| Compound | Space group | System | Theory | Remark | Result |
|---|---|---|---|---|---|
| amorphous SiO2 of ordinary density, built by bond switching | - | one NH3 molecule, at one cell's bottleneck, in a ring of 7 Si and 7 O atoms, centred 2.23 Å from the nearest atom of the undisturbed glass, closest contact H to O 1.87 Å | transition-state theory on r2SCAN+rVV10 | not checked against measurements; the glass is a bond-switching model; a lower path may be missing; uncertain by an order of magnitude or more; a real film may be far more permeable | decadic logarithm of the gas permeability coefficient in mol·m⁻¹·s⁻¹·Pa⁻¹ for that cell at infinite dilution and 200 °C -20.8; decadic logarithm of the gas permeability coefficient in mol·m⁻¹·s⁻¹·Pa⁻¹ for that cell at infinite dilution and 400 °C -19.2; decadic logarithm of the gas permeability coefficient in mol·m⁻¹·s⁻¹·Pa⁻¹ for that cell at infinite dilution and 900 °C -17.5 |
| bare Rh(111) | - | surface Rh atom (bonded to H and 9 Rh, and to C of the adsorbate; 0.1 Å above the adsorbate-free surface's top heavy atom) beside reacted GaMe3 (split into CH3Ga (on Rh) and 2 × CH3 (on Rh)), coverage 1.01 per nm² | r2SCAN ΔSCF on r2SCAN+rVV10 geometries | its lab check passed, but had no case like this; other products may be lower | binding energy of the Rh 3d5/2 photoemission line (zero at the Fermi level, calibrated using one measured line) 307.08 eV; Rh 3d5/2 relative binding energy (substrate line set to zero) -0.14 eV; ΔBE_initial(Rh 3d5/2) vs. substrate peak -0.24 eV; ΔBE_final(Rh 3d5/2) vs. substrate peak 0.10 eV |
| pair of neutral B and Rh atoms in vacuum | - | lowest electronic state found, relative to the separate atoms | scalar-relativistic ωB97M-V | not checked against measurements | V(r = 0.4 Å) 885.0 eV; V(r = 0.45 Å) 638.3 eV; V(r = 0.5 Å) 472.2 eV; V(r = 0.6 Å) 270.8 eV; V(r = 0.7 Å) 158.0 eV; V(r = 0.8 Å) 90.03 eV |
| Si | - | (As$_\text{Si}$–V$_\text{Si}$) defect complex, in the lowest form on its migration path | DD-r2SCAN | a rival form or path lies close; the same calculation in r2SCAN missed its lab check | relaxation volume ΔV$_{rel}$ of the 0 charge state -13.8 Å³ |
| amorphous HfO$_2$ film on amorphous InGaZn$_4$O$_7$ | - | In atom (bonded to 5 O at 2.06 to 2.28 Å; 1.6 Å into the amorphous InGaZn4O7 from the interface) in a stack | PBEsol ΔSCF on HSE06 geometries | atoms' shifts narrowly missed their lab check; one small model of the interface | In 3d XPS peak shift towards higher binding energy from the average position inside the amorphous InGaZn$_4$O$_7$ -0.20 eV; initial-state shift ΔE$_B$ of the In 3d level relative to its mean in the interior of the amorphous InGaZn$_4$O$_7$ -0.22 eV; In 3d final-state shift vs. the mean BE inside the a-InGaZn$_4$O$_7$ layer 0.02 eV |
| low-density a-InGaZnO$_4$ model with ρ = 5.24 g·cm⁻³ | - | O atom (bonded to 1 In, 1 Ga and 2 Zn; 2.88 Å from the defect) at an O vacancy (charge +2; the missing O was bonded to 1 In, 1 Ga and 1 Zn; nearest metals In at 2.5 Å, Zn at 2.7 Å, Ga at 2.8 Å, Zn at 3.0 Å and In at 3.1 Å) | HSE06 on r2SCAN geometries | such values missed their lab check; a learned potential made the glass | ¹⁷O quadrupole coupling constant (C_Q) -3.88 MHz |
| β-Si$_3$N$_4$ | P6$_3$/m | V$_\text{Si}$, charge 0, spin 1, about Cs symmetry, nucleus: N with 3 Si at 1.77 Å, 3.14 Å from the atom with the most spin | HSE06 | - | p-projected spin magnetization within the atom's PAW sphere 0.023 electrons |
| monoclinic HfO2 | P21/c | S on O's site, charge +1, spin 1/2, on the O site with 3 Hf at a mean 2.08 Å, about C1 symmetry, nucleus: Hf with 6 O at 2.05 to 2.25 Å and 1 S at 2.43 Å, 2.43 Å from the atom with the most spin | HSE06 | this charge is never the stable one | atomic spin population (Voronoi partitioning) 0.011 electrons; p-projected spin magnetization within the atom's PAW sphere 0.001 electrons; d-projected spin magnetization within the atom's PAW sphere 0.007 electrons |
| hydroxylated monoclinic ZrO2(-111), with 4.5 bridging OH per nm² | - | reaction C6H11* + H2O → C6H12O + H* at a full inhibitor layer of 3-hexyne (bound by hexyne + H* → C6H11*; 3.0 per nm²), 1.33 nm² cell | ωB97M-V//r2SCAN+rVV10 | r2SCAN+rVV10 missed its lab check on layers' densities and losses; a higher saddle may lie on the way | activation energy E$_a$ referenced to the adsorbed state 2.89 eV; energy of the transition state with respect to the separated reactants 1.66 eV |
| thiospinel CuIr2S4 | Fd-3m | r2SCAN structure | r²SCAN | - | ρ₀λ figure of merit in the constant-mean-free-path approximation 24.8 ×10⁻¹⁶ Ω m² |
| SiBr$_3$CH$_3$ adsorbate on NbSi$_2$(10$\bar{1}$2), Si-terminated | - | - | rev-vdW-DF2 | this method missed its lab check | E$_{ad}$ (negative = bound) -0.49 eV; reaction energy of formation from gaseous CH$_4$, SiH$_4$, HBr and H$_2$ -2.74 eV |
| B3-type Al$_{0.83}$Sc$_{0.17}$N with La at 4.17% cation-site occupancy | - | stress-free, one quasi-random Al38Sc8La2N48 cell | r2SCAN+rVV10 | - | cell volume per cation 22.73 Å³ |
| gaseous MnBr2 | - | name: manganese dibromide | r2SCAN-D4//ωB97X-D3(BJ) | not checked against measurements | VIE 9.71 eV; AIE 10.06 eV; vertical electron affinity (VEA) 1.39 eV; EA_ad 1.40 eV; anion vertical detachment energy 1.45 eV |
| CH$_3$N(C)CH$_2$/CoAl(110) with mixed Al/Co termination | - | - | rev-vdW-DF2 | - | shortest adsorbate-to-substrate C–Co bond distance 1.77 Å; shortest adsorbate-to-substrate C–Al bond distance 2.45 Å; max. C-N bond length (adsorbate) 1.46 Å; d(C–H) in the adsorbate 1.10 Å |
| SrTiO$_3$/BaTiO$_3$ superlattice (perovskite structure, (001) orientation) | - | 3 and 1 cation planes in turn, stress-free, space group Pc, pseudocubic axes a ≤ b | LDA | not checked against measurements; its symmetry isn't settled | lattice parameter a 3.877 Å; unit cell parameter b 3.877 Å; lattice constant c 3.882 Å; V per formula unit 58.34 Å³; mean bridging-anion bond angle between neighbouring octahedra 174.7 degrees |
| clean AlN(10-10) | - | reaction GaCl3(g) → GaCl2* + Cl* (dissociative adsorption; GaCl2 goes to the N atom and Cl to the Al atom) at two bonded surface atoms (bare Al and bare N), 1.23 nm² cell | r2SCAN+rVV10 | this method missed its lab check on barriers; a higher saddle may lie on the way; the saddle covers only a later part of the step; the saddle may be that of another motion | E$_a$ (relative to the adsorbed state) 0.12 eV; E$_{TS}$ − E(separated reactants) -3.85 eV; backward reaction barrier 0.25 eV |